Simulation summary

Task: estimate the DFT (LDA) result for a 2D sheet of Pb1 S1 Se1 Sn1 (biaxial strain ε∥ = +2.25%) (remark: doubtful).
Answer: IP 4.2 eV